First-principles data

| Formula | Symmetry | Functional | Result |
|---|---|---|---|
| CsZnPO4 | Pna21 | r²SCAN | mean Bader charge (Cs) 0.90 e; mean Bader charge (Zn) 1.40 e; mean Bader charge (P) 3.88 e; mean Bader charge (O) -1.55 e |
| Ti2NbZn | P4/mmm | r²SCAN | mean Bader charge (Ti) 0.86 e; mean Bader charge (Nb) -0.72 e; mean Bader charge (Zn) -1.00 e |
| CsYCdCl6 | P312 | r2SCAN+rVV10 | mean Bader charge (Cs) 0.90 e; mean Bader charge (Y) 2.19 e; mean Bader charge (Cd) 1.24 e; mean Bader charge (Cl) -0.72 e |
| Li3PdPu2Se6 | C2/m | r²SCAN | mean Bader charge (Li) 0.90 e; mean Bader charge (Pd) 0.36 e; mean Bader charge (Pu) 1.72 e; mean Bader charge (Se) -1.08 e |
| C13H18N4O3 | C2/c | r2SCAN+rVV10 | mean Bader charge (C) 0.37 e; mean Bader charge (H) 0.24 e; mean Bader charge (O) -1.28 e; mean Bader charge (N) -1.32 e |
| Hf2Fe12P7 | P-6 | r²SCAN | mean Bader charge (Hf) 1.83 e; mean Bader charge (Fe) 0.24 e; mean Bader charge (P) -0.93 e |
| C16H11N3 | P-1 | r2SCAN+rVV10 | mean Bader charge (C) 0.13 e; mean Bader charge (H) 0.07 e; mean Bader charge (N) -0.98 e |
| La6CoAu2N | P21/c | r²SCAN | mean Bader charge (La) 1.21 e; mean Bader charge (Co) -1.49 e; mean Bader charge (Au) -1.98 e; mean Bader charge (N) -1.82 e |
| LiV2B6 | P6/mmm | r²SCAN | mean Bader charge (Li) 0.86 e; mean Bader charge (V) 1.37 e; mean Bader charge (B) -0.60 e |
| Y5Sc5Si6 | Amm2 | r²SCAN | mean Bader charge (Sc) 1.43 e; mean Bader charge (Si) -2.24 e |
| Cs2Br3Cl6 | C2/c | r2SCAN+rVV10 | mean Bader charge (Cs) 0.88 e; mean Bader charge (Br) 0.27 e; mean Bader charge (Cl) -0.43 e |
| Cs2Ce2PuSe6 | C2/m | r2SCAN+rVV10 | mean Bader charge (Cs) 0.80 e; mean Bader charge (Ce) 1.86 e; mean Bader charge (Pu) 1.77 e; mean Bader charge (Se) -1.18 e |
| KCu4AsS4 | P21 | r²SCAN | mean Bader charge (K) 0.83 e; mean Bader charge (Cu) 0.44 e; mean Bader charge (As) 0.71 e; mean Bader charge (S) -0.83 e |
| SrAg2SnSe2S2 | C2 | r2SCAN+rVV10 | mean Bader charge (Ag) 0.34 e; mean Bader charge (Sr) 1.58 e; mean Bader charge (Sn) 1.43 e; mean Bader charge (Se) -0.87 e; mean Bader charge (S) -0.98 e |
| Y2Rh5CuSi2 | P4/mbm | r²SCAN | mean Bader charge (Y) 1.72 e; mean Bader charge (Rh) -0.92 e; mean Bader charge (Cu) 0.02 e; mean Bader charge (Si) 0.58 e |
| KTaBr3Cl3 | R3m | r2SCAN+rVV10 | mean Bader charge (K) 0.89 e; mean Bader charge (Ta) 2.48 e; mean Bader charge (Br) -0.54 e; mean Bader charge (Cl) -0.59 e |
| MgTiMoO6 | P42nm | r²SCAN | mean Bader charge (Mg) 1.77 e; mean Bader charge (Ti) 2.38 e; mean Bader charge (Mo) 2.92 e; mean Bader charge (O) -1.18 e |
| Rh5Cu5B2 | F-43m | r²SCAN | mean Bader charge (Rh) -0.20 e; mean Bader charge (Cu) 0.15 e; mean Bader charge (B) 0.12 e |
| Tl2ScPuS4 | P2/m | r2SCAN+rVV10 | mean Bader charge (Tl) 0.60 e; mean Bader charge (Sc) 1.87 e; mean Bader charge (Pu) 1.79 e; mean Bader charge (S) -1.22 e |
| MgScGaO4 | Imma | r²SCAN | mean Bader charge (Mg) 1.75 e; mean Bader charge (Sc) 2.08 e; mean Bader charge (Ga) 1.94 e; mean Bader charge (O) -1.44 e |
| C9H5ClN2O2 | P-1 | r2SCAN+rVV10 | mean Bader charge (C) 0.50 e; mean Bader charge (H) 0.11 e; mean Bader charge (O) -1.14 e; mean Bader charge (N) -1.27 e; mean Bader charge (Cl) -0.24 e |
| C22H10Cl4N2 | P-1 | r2SCAN+rVV10 | mean Bader charge (C) 0.11 e; mean Bader charge (H) 0.07 e; mean Bader charge (N) -1.23 e; mean Bader charge (Cl) -0.16 e |
| CdRuO4 | P2/c | r²SCAN | mean Bader charge (Cd) 1.42 e; mean Bader charge (Ru) 2.25 e; mean Bader charge (O) -0.92 e |
| RbHg2InI4 | P1 | r2SCAN+rVV10 | mean Bader charge (Rb) 0.84 e; mean Bader charge (Hg) -0.03 e; mean Bader charge (In) 1.12 e; mean Bader charge (I) -0.47 e |
| zinc sulfide | P3m1 | r²SCAN | mean Bader charge (Zn) 0.96 e; mean Bader charge (S) -0.96 e |
| Sc2AgSn | Fm-3m | r²SCAN | mean Bader charge (Sc) 1.39 e; mean Bader charge (Ag) -1.11 e; mean Bader charge (Sn) -1.66 e |
| Th8HfS17 | C2/m | r²SCAN | mean Bader charge (Th) 2.36 e; mean Bader charge (Hf) 2.08 e; mean Bader charge (S) -1.23 e |
| C16H15N3O2 | Cc | r2SCAN+rVV10 | mean Bader charge (C) 0.18 e; mean Bader charge (H) 0.07 e; mean Bader charge (O) -1.17 e; mean Bader charge (N) -0.55 e |
| Mg2B24C | P-4n2 | r²SCAN | mean Bader charge (Mg) 1.68 e; mean Bader charge (B) -0.04 e; mean Bader charge (C) -2.37 e |
| Cs2Li2ZnF6 | R-3m | r²SCAN | mean Bader charge (Cs) 0.91 e; mean Bader charge (Li) 0.90 e; mean Bader charge (Zn) 1.51 e; mean Bader charge (F) -0.86 e |
| Fr3As2Br9 | P-3m1 | r2SCAN+rVV10 | mean Bader charge (Fr) 0.86 e; mean Bader charge (As) 1.05 e; mean Bader charge (Br) -0.52 e |
| KCoB4O6F3 | P21/c | r2SCAN+U | mean Bader charge (K) 0.92 e; mean Bader charge (Co) 1.48 e; mean Bader charge (B) 2.45 e; mean Bader charge (O) -1.60 e; mean Bader charge (F) -0.87 e |